Computed values

Calculations on Si₀.₅Ge₀.₅(100)-(2×1) with one H per dimer atom, after adsorption of 2.4 HCl per nm² (cell area 1.23 nm²) with r2SCAN+rVV10 (remark: a rebuilt layer, which a real surface needn't reach; from a provisional projection; one random arrangement of the alloy) yield a mean ICOHP of the intact back bonds to Ge, Si before the modification (surface Ge bonded to 1 H of the added atoms) of -5.30 eV and a mean ICOHP of the intact back bonds to Ge, Si after the modification (surface Ge bonded to 1 H of the added atoms) of -5.44 eV.